With LDA, we obtain for CaIn3 (Pm-3m) an average volume per atom of 24 A^3/atom. With MS1, we obtain for ZnNi3 (I4/mmm, tetragonal) an average volume per atom of 11 A^3/atom.